Computed values

formula	space group	case	functional	remark	result
TiSbTe	Immm	-	r2SCAN-L	doubtful: it includes the strain energy of another functional's geometry	E_form -0.55 eV atom⁻¹
La₂Ir₄CuP₃	P4̄m2	-	HSE	-	near-Fermi-level density of states (DOS, window half-width ≈ 0.4 eV) 0.246 states/eV per atom
Ba₂UMnO₆	Fm3̄m	tungsten substituting for uranium, 1 in every 4 substituted	GGA-PBEsol	-	total spin magnetic moment of the cell 20 μB; maximum spin magnetic moment on a single atom 3.777 μB
Ba5Ag	P4/mmm	-	PET-MAD-S 1.6 (machine-learned potential)	-	E_form -0.06 eV atom⁻¹